First-principles data

monoclinic HfO2 (P21/c), Al on Hf's site next to interstitial Cu, charge +3, spin 1/2, about C1 symmetry, nucleus: Cu with 5 O at 1.80 to 2.36 Å, 1 Al at 2.53 Å and 1 Hf at 2.68 Å, part of the defect, 3.24 Å from the atom with the most spin by DFT-HSE06 (remark: not checked against measurements) => CQ(⁶³Cu) 87.4 MHz, η_EFG 0.04